Computed values

r2SCAN with HSE06 band edges run on Li5O6Re (C2/m), oxygen-site nitrogen, Wyckoff 4i, at 0.27 0 0.73 in direct coordinates finished: emission peak if radiative (electron capture at charge 0) = 0.70 eV